| Compound | Space group | System | Method | Remark | Result |
|---|---|---|---|---|---|
| single W adatom on Al(111) with Ge in a quarter of its top layer | - | - | RPBE | the same calculation in r2SCAN+rVV10 missed its lab check on metal adatoms; the adatom is metastable, as it's lower once it enters or rearranges the surface; functionals disagree on its spin; the added element's arrangement is assumed | adsorption energy from the free atom (negative if bound) -3.922 eV |
| fluorinated monoclinic ZrO2(-111) surface at a F coverage of 18.0 nm⁻² | - | reaction Zr* + 4 F* + 2 Hacac(g) → Zr vacancy + ZrF2(acac)2(g) + 2 HF(g) at a top Zr atom (originally bonded to 6 F; already out on the surface, 6.4 Å from its lattice site), on a reconstructed surface, cell area 1.33 nm² | RPBE//r²SCAN+rVV10 | r2SCAN+rVV10 missed its lab check on which materials etch; the last uptake includes an O atom's return to its site; the surface has many rebuilt forms, and lower ones may exist; the surface is metastable, as it has a lower form | overall reaction energy per atom removed 1.21 eV |
| O2 molecule at an interstitial site in amorphous InGaZnO with an In:Ga:Zn ratio of 5:1:6 | - | at the edge of a void, where it stays an S = 1 O2 molecule at net charge 0, one O with no metal neighbor and the other attached to Zn at 2.32 Å | HISS | a learned potential made the glass; not checked against measurements, and a related check on crystals missed; one site in one model; includes a lasting rearrangement of the glass | transition level below conduction band (-1/-2) 0.71 eV |
| fluorinated monoclinic HfO2(001), with 7.6 bridging F per nm² | - | C atom (bonded to 3 H and C) of intact adsorbed acetic acid, coverage 0.95 per nm² | r²SCAN ΔSCF on r²SCAN+rVV10 geometries | not checked against measurements; one of several forms of this termination; the surface is metastable, as it has a lower form | core-level C 1s binding-energy shift (relative to C bonded to 3 H and C in gaseous AcOH) -0.03 eV; initial-state part of the C 1s shift (relative to C bonded to 3 H and C in gaseous AcOH) 0.96 eV; final-state (screening) part of the C 1s shift (relative to C bonded to 3 H and C in gaseous AcOH) -0.99 eV |
| amorphous multicomponent oxide with In, Ga and Zn cations in a mole ratio of 2:3:1 | - | O atom (bonded to 3 Ga; 2.46 Å from the defect) at an O vacancy holding two H (charge 0; as two H on metals; the missing O was bonded to 1 In and 2 Ga; nearest metals In at 1.9 Å, Ga at 2.0 Å, Ga at 2.5 Å, Ga at 3.2 Å and Ga at 3.6 Å) | LAK on r²SCAN geometries | such values missed their lab check; a learned potential made the glass; includes a lasting rearrangement of the glass | quadrupole coupling C_Q of ¹⁷O 4.69 MHz |
| CH2CHCH2-precovered Rh(111) (3.0 CH2CHCH2 per nm²) with adsorbed CH2 | - | surface cell area 1.01 nm² | RPBE//rev-vdW-DF2 | the same calculation in rev-vdW-DF2 missed its lab check on clean surfaces | formation energy (against CH4(g) and H2(g)) 1.56 eV; change in adsorption energy from the clean surface (positive if weaker) 0.37 eV |
| Hf_Mo defect at a depth of 0.1 Å in Mo/Si-terminated tetragonal MoSi2(110) | - | - | rev-vdW-DF2 | - | height of Hf above the clean surface's top atoms 0.26 Å; displacement of Hf from the lattice site 0.36 Å; distance from Hf to the nearest Si 2.71 Å; Bader charge of Hf 1.17 e; largest displacement of a host atom 0.10 Å |
| single Ar atom inserted into amorphous Ta2N | - | mean of the per-cell values | r2SCAN meta-GGA | not checked against measurements; the chain of hops may not join up in DFT; leaves out a cell with no converged saddle; a learned potential made the glass | zero-point correction to the activation energy of permeation (from Ar gas) 0.04 eV |
| short-circuited W(110)/Hf0.5Zr0.5O2(001)/W(110) capacitor with a polar Pca2_1 film | - | 8 cation planes thick, ordered alloy, bcc W strained to fit the film, abrupt single-domain model, polarization counted from cubic fluorite, with Ti in place of all the outermost cations at its top interface, at the top electrode | RPBE on r²SCAN+rVV10 geometries | the same calculation in r2SCAN+rVV10 missed its lab check; includes any change in the interface's bonding | change in the electron barrier on polarization switching (pointing away from the electrode minus toward it) -0.33 eV |
| 1st TS of Sc-N scission in ScN wet etching (etchant HCl, water solvent, cluster model Sc(OH)2(H2O)-NHSc(OH)2(H2O)) | - | 3 further explicit waters, etchant at 1 mol/L, its parts already together, a path on which the metal first binds the new group; at this point: Sc-Cl forms | B3LYP-D4/C-PCM | - | magnitude of the imaginary frequency 84 cm-1; angle between the forming bond and the bond to the leaving group 74 degrees |
| clean diamond C(100)(2×1), symmetric-dimer reconstruction | - | surface C atom (bonded to H and 3 C; 0.1 Å above the adsorbate-free surface's top heavy atom) beside reacted H2O (split into OH (on C) and H (on C)), adsorbate coverage of 0.99 per nm² | r²SCAN on r²SCAN+rVV10 geometries | other products may be lower | Bader charge of C (ground state) 0.01 e; Bader charge of C (with the core hole, counting its charge) -0.99 e |
| surface reaction MoI4_ad → MoI3_ad + I_ad on Si-terminated Mo3Si(110) in the presence of 14.8 coadsorbed H per nm² | - | surface cell area 1.35 nm² | RPBE//rev-vdW-DF2 | the layer rearranges into a higher form than its reference, and a lower one may exist; an adsorbed state may be short-lived | activation barrier from the adsorbed reactant 0.56 eV |
| reaction Ni(EtCp)2* → Ni(EtCp)* + (EtCp)* on Ni/Si-terminated NiSi(111) precovered with 2.6 Si per nm² | - | surface cell area 1.54 nm² | r²SCAN+rVV10//rev-vdW-DF2 | the same calculation in rev-vdW-DF2 missed its lab check on clean surfaces' barriers; DFT didn't follow the whole path; the clean surface's value is doubtful | energy of the transition state less that on the clean surface, both relative to the gas 1.14 eV |
| α-cristobalite SiO2(101) with 4.9 single silanols per nm² | - | band of the O-H stretch of weakly hydrogen-bonded OH bonded to Ga and Si (one mode per cell) at the reacting site after the step O-SiMe3* + GaMe3 → O-GaMe2* + SiMe4 (earlier: SiMe3(NMe2) binds at O-H and loses NMe2 as HNMe2), 1.6 nm² cell | r²SCAN+rVV10 | such values missed their lab check in r2SCAN+rVV10; the product may have lower forms | harmonic wavenumber 3599 cm-1; harmonic wavenumber with D in place of H 2622 cm-1 |
| 4H-SiC | P63mc | Cl on C's site next to interstitial F, on the hexagonal site of C, net spin 0 μB at charge 0 and 1 μB at charge -1, in a metastable form at charge 0 | DD-r²SCAN + one-dimensional multiphonon theory with HSE06 coupling | a lower electronic state was found; the carrier changes its orbital on the way; from an extrapolated curve; such values missed their lab check badly, and real capture can be far faster | direct multiphonon capture cross-section at 300 K (electron capture at charge 0) 1.3e-15 cm² |
| clean (-111)-oriented monoclinic ZrO2 surface | - | surface Zr atom (bonded to 6 O, and to O of the adsorbate; 1.4 Å below the adsorbate-free surface's top heavy atom; one of 2 alike) beside reacted dicobalt hexacarbonyl tert-butylacetylene (rearranged), adsorbate coverage of 0.75 per nm² | PBEsol ΔSCF on r²SCAN+rVV10 geometries | its lab check passed, but had no case like this; other products may be lower; less sure for a transition metal in a compound | core-level Zr 3d5/2 binding-energy shift (relative to the substrate's own line) 0.07 eV |
| substitutional Y on the Hf site in the TiN(001)/m-HfO2(010)/TiN(001) MIM stack, O-rich by 7.5 per nm² | - | within the monoclinic HfO2 layer, d = 3.1 Å from the electrode's outermost plane, interface 1, 7 O neighbours, 9.4×10¹³ cm^-2 | DFT (PBEsol) | one site in one model | number of Bader electrons that the electrode gains from the defect -0.29; Bader charge of the Y atom 2.15 e |
| O grain-boundary diffusion in the Σ = 11 (332)[1-10] symmetric tilt GB of FCC Cu | - | - | r2SCAN meta-GGA | this method missed its lab check | migration barrier of the interstitial O (along [1-10]) 0.28 eV; migration barrier of the interstitial O (along [11-3]) 1.24 eV |
| amorphous multicomponent oxide with In, Ga and Zn cations in a mole ratio of 1:2:1 | - | O atom (neighbours Ga at 1.85 Å (which has 4 O), Ga at 1.94 Å (5 O), In at 2.20 Å (6 O)), defect-free quenched configuration #6, spectral broadening 1 eV, measured ZnO peak used as the energy calibration standard | r²SCAN with half a core hole | such values missed their lab check; a learned potential made the glass | onset of the O K-edge absorption (where the cross-section reaches 0.25 Mb) 531.84 eV; centroid of the O K-edge absorption (over 528 to 548 eV) 539.03 eV; peak energy of the O K-edge absorption (1st of 3 peaks) 534.4 eV; peak energy of the O K-edge absorption (2nd of 3 peaks) 538.2 eV; peak energy of the O K-edge absorption (3rd of 3 peaks) 541.1 eV |
| indium gallium oxide (amorphous, 1 In per 5 Ga) | - | O atom (bonded to 1 In and 2 Ga; 3.74 Å from the defect) at interstitial H (charge +1; as a hydroxyl; nearest metals Ga at 2.4 Å, Ga at 2.5 Å, Ga at 2.6 Å, In at 2.8 Å and Ga at 2.8 Å) | r2SCAN meta-GGA | such values missed their lab check; a learned potential made the glass | quadrupole coupling C_Q of ¹⁷O 5.06 MHz; field-gradient asymmetry η 0.22 |
| interstitial H at the interfaces of SiO2 with both polar surfaces of 4H-SiC | - | 3.1 Å into the amorphous SiO2 from interface 2, the C face, (000-1), of 4H-SiC against SiO2, bonded to 1 O at charge +1, bonded to 1 O at charge -1 | r2SCAN meta-GGA | one site in one model; its rebonding leaves an atom further out short of a bond; the H stays a proton, with its electrons on the stack's own atoms; the same calculation in HSE06 missed its lab check | effective correlation energy U (charge 0) 1.66 eV |
| Ta(CH3)3(NH2)Cl2 adsorbed on N-terminated ε-TaN(10-11) | - | - | rev-vdW-DF2 | a bond is so stretched that an adsorbate may be little more than its pieces; a pose with a barely broken bond is lower; some starts fell apart, so it may be short-lived | Ta-N bond length within the adsorbate 2.40 Å |
| regular Si-O bond near the interface of SiO2 on relaxed Si0.25Ge0.75(001) | - | 0.4 Å into the Si0.25Ge0.75 from interface 1, total charge 0, reaction: Si-O + H2 → Si-H + H-O | r²SCAN+rVV10 | one path at one site in one model; not checked against measurements | forward barrier 2.21 eV |
| clean AlAs(001)-c(4×4)β | - | reaction Sb2(g) → Sb2* (adsorption of a growth species), 1.28 nm² cell | r²SCAN+rVV10 | a bond of the slab itself opens; includes a rearrangement of the surface; its k-points omit Γ, so the gap may be too wide | highest occupied level of the slab (with the molecule adsorbed, relative to vacuum) -4.75 eV; lowest unoccupied level of the slab (with the molecule adsorbed, relative to vacuum) -3.68 eV |